DFT results

Calculations on Hf4C3N [R-3m] with r2SCAN yield a D_calc of 12.89 g cm⁻³, a ΔE vs. competing phases of 8 meV atom⁻¹, a cohesive energy per atom of 7.98 eV atom⁻¹ and a density of states at the Fermi energy of 0.14 per eV per atom. With r2SCAN, we obtain for orthorhombic H3LiO5S [Pna21, No. 33] a D_calc of 2.05 g cm⁻³, a ΔE vs. competing phases of 10 meV atom⁻¹ and a cohesive energy per atom of 4.03 eV atom⁻¹. With r2SCAN, we obtain for orthorhombic O5Sn3Ti [Pmc21, No. 26] a D_calc of 5.74 g cm⁻³, a ΔE vs. competing phases of 72 meV atom⁻¹ and a cohesive energy per atom of 5.16 eV atom⁻¹. Calculations on hexagonal N2Re3V [P-6m2, No. 187] with r2SCAN yield a D_calc of 16.05 g cm⁻³, a ΔE vs. competing phases of -11 meV atom⁻¹, a cohesive energy per atom of 6.68 eV atom⁻¹ and a density of states at the Fermi energy of 0.42 per eV per atom. Calculations on orthorhombic Bi2CsCuSe4 [Cmc21, No. 36] with r2SCAN+rVV10 yield a D_calc of 6.67 g cm⁻³, a ΔE vs. competing phases of 24 meV atom⁻¹ and a cohesive energy per atom of 3.23 eV atom⁻¹. Calculations on trigonal GeNi3Si5 [P-3m1, No. 164] with r2SCAN yield a D_calc of 5.35 g cm⁻³, a ΔE vs. competing phases of 35 meV atom⁻¹, a cohesive energy per atom of 4.88 eV atom⁻¹ and a density of states at the Fermi energy of 0.28 per eV per atom. Calculations on CaSnAs2 [R-3m] with r2SCAN+rVV10 yield a D_calc of 5.29 g cm⁻³, a ΔE vs. competing phases of 129 meV atom⁻¹, a cohesive energy per atom of 3.55 eV atom⁻¹ and a density of states at the Fermi energy of 0.21 per eV per atom. Calculations on Zr2AlSi [Amm2] with r2SCAN yield a D_calc of 5.25 g cm⁻³, a ΔE vs. competing phases of 25 meV atom⁻¹, a cohesive energy per atom of 5.69 eV atom⁻¹ and a density of states at the Fermi energy of 0.48 per eV per atom. Calculations on hexagonal Bi3F13Ti [P63/mcm, No. 193] with r2SCAN yield a D_calc of 5.84 g cm⁻³, a ΔE vs. competing phases of 53 meV atom⁻¹ and a cohesive energy per atom of 4.22 eV atom⁻¹. Calculations on tetragonal OSb2Ti4 [I4/mmm, No. 139] with r2SCAN yield a D_calc of 6.20 g cm⁻³, a ΔE vs. competing phases of 83 meV atom⁻¹, a cohesive energy per atom of 4.93 eV atom⁻¹ and a density of states at the Fermi energy of 0.74 per eV per atom. Calculations on NaNbO3 [Pcca] with r2SCAN yield a D_calc of 3.96 g cm⁻³ and a cohesive energy per atom of 5.87 eV atom⁻¹. Measurements on NaNbO3 (natroniobite) find a density of 4.4 g/cm³ (natural mineral, specific gravity). With r2SCAN, we obtain for NaBa4SiS4 [I-4] a D_calc of 3.81 g cm⁻³, a ΔE vs. competing phases of 47 meV atom⁻¹ and a cohesive energy per atom of 4.48 eV atom⁻¹. With r2SCAN, we obtain for Pt3Si [Immm] a D_calc of 15.86 g cm⁻³, a ΔE vs. competing phases of 44 meV atom⁻¹, a cohesive energy per atom of 5.97 eV atom⁻¹ and a density of states at the Fermi energy of 0.40 per eV per atom. Experimentally, Pt3Si (phase not stated) has a density of 17.549 g/cm³ (X-ray). Calculations on cubic Hf6N8Ti [Fm-3m, No. 225] with r2SCAN yield a D_calc of 11.50 g cm⁻³, a ΔE vs. competing phases of 3 meV atom⁻¹, a cohesive energy per atom of 7.32 eV atom⁻¹ and a density of states at the Fermi energy of 0.26 per eV per atom. Calculations on Gd3Ga5O12 [Ia-3d] with r2SCAN yield a D_calc of 7.10 g cm⁻³, a ΔE vs. competing phases of -44 meV atom⁻¹ and a cohesive energy per atom of 5.79 eV atom⁻¹. In experiments on it, the density is 7.1 g/cm³. Calculations on monoclinic AlHfW8 [C2/m, No. 12] with r2SCAN yield a D_calc of 17.18 g cm⁻³, a ΔE vs. competing phases of 123 meV atom⁻¹, a cohesive energy per atom of 7.35 eV atom⁻¹ and a density of states at the Fermi energy of 0.51 per eV per atom.